Simulation summary

- C3H6CrN2O6 in P2_1/m, monoclinic, (001) in-plane biaxial strain of -2.25%, no out-of-plane cell relaxation: rVV10 energy relative to the unstrained structure 1.611 meV/atom, average in-plane stress (tensile positive) -1.180 GPa
- Pt3AuPd2Cu6 in I4mm, +3% biaxial strain in the (100) plane: r2SCAN energy relative to the unstrained structure 13.61 meV/atom, average in-plane stress (tensile positive) 4.803 GPa
- PrSCl in P4/nmm, tetragonal, [110]–[001] shear strain: +3.6%: r2SCAN (remark: doubtful) energy relative to the unstrained structure 2.918 meV/atom
- chalcopyrite cadmium germanium arsenide in I-42d, tetragonal, under biaxial strain of -1.5% in the (110) plane: r2SCAN energy relative to the unstrained structure 4.239 meV/atom, average in-plane stress (tensile positive) -1.764 GPa
- Pb4Mg2Se5Te in P-3m1, trigonal, under biaxial strain of -1.2% in the (11-20) plane: PET-OMAD-S (machine-learned potential) energy relative to the unstrained structure 2.092 meV/atom, average in-plane stress (tensile positive) -1.071 GPa
- Zn4S2SeTe in P3m1, trigonal, -1% uniaxial deformation along [0001]: Stillinger-Weber (force field) energy relative to the unstrained structure 0.730 meV/atom, uniaxial stress (+ tensile, − compressive) -1.020 GPa
- strontium stannate in Imma, orthorhombic, +3.6% uniaxial deformation along [010]: PBEsol+D3(BJ) energy relative to the unstrained structure 10.70 meV/atom, uniaxial stress (+ tensile, − compressive) 6.911 GPa
- Pd5CuCd4 in P4/mmm, tetragonal, +1.5% uniaxial deformation along [110]: PET-OMAD-S (machine-learned potential) energy relative to the unstrained structure 1.061 meV/atom, uniaxial stress (+ tensile, − compressive) 1.409 GPa